LaNiSi$_{2}$ (#63), (111) surface plane, spin-unpolarized
functional: DFT-r2SCAN
work function: 3.76 eV

Ca$_{5}$Al$_{2}$ (#72), (112) surface plane
functional: DFT-r2SCAN
work function: 3.02 eV

Ac$_{3}$GeS$_{2}$ (#71), (103) surface plane
functional: DFT-r2SCAN
work function: 2.41 eV

Ba$_{2}$RuTaO$_{6}$ (#225), (211) surface plane
functional: DFT-r2SCAN
work function: 3.83 eV

CsRbPdGe$_{2}$ (#2), (011) surface plane
functional: r2SCAN+rVV10
work function: 1.50 eV

LaY2Ge2Te (Pmmn), (001) surface
functional: DFT-r2SCAN
work function: 3.27 eV

ZrSb2 (I4/mcm), (211) surface
functional: DFT-r2SCAN
work function: 4.85 eV

CsSc$_{2}$Zr$_{5}$N$_{8}$ (#187), (0001) surface plane
functional: r2SCAN+rVV10
work function: 2.24 eV

CoSeS (#198), (201) surface plane
functional: DFT-r2SCAN
work function: 5.16 eV

Zr$_{3}$Hg$_{2}$N$_{2}$ (#166), (0001) surface plane
functional: DFT-r2SCAN
work function: 4.40 eV

Zr$_{2}$CO (#227), (100) surface plane
functional: DFT-r2SCAN
work function: 2.19 eV

LaPtCd$_{2}$ (#63), (010) surface plane
functional: r2SCAN+rVV10
work function: 3.04 eV

Fe8Ga (R-3), (3-1-21) surface
functional: DFT-r2SCAN
work function: 4.00 eV

Pt$_{2}$GeSi (#11), (10$\bar{1}$) surface plane
functional: DFT-r2SCAN
work function: 5.03 eV

Sc2Co3Ga (R-3m), (01-15) surface
functional: DFT-r2SCAN
work function: 3.84 eV

LuNi (#62), (211) surface plane, spin-unpolarized
functional: DFT-r2SCAN
work function: 3.47 eV